Formula & Case & Method & Remark & Result \\
\hline
amorphous In-Ga-O with In:Ga = 1:5 & O atom (bonded to 1 In and 2 Ga at 1.80 to 2.18 Å), defect-free, melt-quenched sample 3 & r²SCAN & such values missed their lab check; a learned potential made the glass & ¹⁷O quadrupole coupling C_Q (eQV_zz/h) 4.44 MHz; η (EFG) 0.66 \\
amorphous Ga-Zn-O with Ga:Zn = 1:1 & O atom (bonded to 2 Ga and 1 Zn; 3.54 Å from the defect) at interstitial H (charge +1; as a hydroxyl; nearest metals Ga at 2.4 Å, Ga at 2.4 Å, Zn at 2.5 Å, Zn at 2.6 Å and Zn at 2.9 Å) & LAK on r2SCAN geometries & such values missed their lab check; a learned potential made the glass; the sign means little, as η is near 1 & ¹⁷O quadrupole coupling C_Q (eQV_zz/h) -4.44 MHz \\
amorphous In-Ga oxide (In:Ga = 2:1) & O atom (bonded to 4 In; 3.04 Å from the defect) at an O vacancy with one H 4.1 Å away (charge -1; as H on metal; the missing O was bonded to 1 In and 2 Ga; the metals nearest to the vacant site are In at 1.6 Å, In at 1.6 Å, In at 2.9 Å, In at 3.2 Å and Ga at 3.5 Å) & r²SCAN & such values missed their lab check; a learned potential made the glass; metals trap two of the electrons, and in HSE06 such forms are almost never as stable as charge +1 & ¹⁷O quadrupole coupling C_Q (eQV_zz/h) 3.03 MHz; η (EFG) 0.64 \\
amorphous In-Zn-O with In:Zn = 1:3 & O atom (bonded to 1 In and 3 Zn; 3.04 Å from the defect) at an O vacancy (charge +2; the missing O was bonded to 2 In and 2 Zn; nearest metals Zn at 2.3 Å, Zn at 2.4 Å, In at 2.5 Å, In at 2.6 Å and Zn at 2.9 Å) & LAK on r2SCAN geometries & such values missed their lab check; a learned potential made the glass; the sign means little, as η is near 1 & ¹⁷O quadrupole coupling C_Q (eQV_zz/h) 2.14 MHz \\